Computed values

Calculations on Sn7Se6Te (C2/m) with PET-OMat-S (machine-learned potential) yield a shear modulus (Hill average) of 21.39 GPa, a Young's modulus (Hill average) of 55.08 GPa, a Poisson's ratio (Hill average) of 0.287, a longitudinal speed of sound in a polycrystal of 3.466 km/s, a transverse speed of sound in a polycrystal of 1.893 km/s and an elastic Debye temperature of 205.9 K.
Calculations on lead zirconium oxide (Pb4ZrO6) (R-3c, rhombohedral) with GGA-PBE (remark: doubtful: it includes the strain energy of another functional's geometry) yield an energy of formation of -1.52 eV/atom.
With AM05, we obtain for hafnium titanium vanadium sulfide (HfTi2VS8) (P2, monoclinic) a density of states within about 0.4 eV of the Fermi level of 0.347 states/eV per atom, a spin polarisation near the Fermi level of 61.59 % and a largest spin moment on one atom of 0.780 μB.
Calculations on yttrium scandium aluminum nitride (Y2Sc2Al3N7) (R-3m, rhombohedral) (+1.2% biaxial strain in the (0001) plane) with PET-OMat-S (machine-learned potential) yield a volume of 11.3 Å³/atom.
Calculations on CNTaW (Pmn21, orthorhombic) with GGA-PBE yield a density of states within about 0.2 eV of the Fermi level of 0.092 states/eV per atom.
With WC, we obtain for Zr2AgCu3 intermetallic (P3m1, trigonal) a density of states within about 0.2 eV of the Fermi level of 0.653 states/eV per atom.
Calculations on mercury zinc selenide (HgZnSe2) (P3m1, trigonal) with Stillinger-Weber (force field) (remark: without LO-TO splitting) yield a top optical phonon of 317 cm-1.
Calculations on Ru2NiAl (Fm-3m) (at 2 GPa) with GGA-PBE yield a density of states within about 0.2 eV of the Fermi level of 1.112 states/eV per atom and a mean Fermi velocity of 2.765 10⁵ m/s.
With GGA-PBE, we obtain for tungsten cobalt silicide (WCoSi4) (P4/mmm, tetragonal) a density of states within about 0.2 eV of the Fermi level of 0.291 states/eV per atom.
With GGA-PBEsol, we obtain for Ti3Mo3Al4 intermetallic (Amm2, orthorhombic) (+1.12% shear strain between [001] and [100]) a density of states within about 0.2 eV of the Fermi level of 0.434 states/eV per atom, an energy relative to the unstrained cell of 0.731 meV/atom and a shear stress of 1.397 GPa.
Calculations on hcp Zn (P63/mmc) (+0.75% biaxial strain in the (11-20) plane) with GGA-PBEsol yield a lowest optical phonon at the zone centre (negative if imaginary) of 73.77 cm⁻¹.
With SevenNet-l3i5 (machine-learned potential), we obtain for Na2TaNbO6 (C2) (remark: without LO-TO splitting) a top optical phonon of 717 cm-1.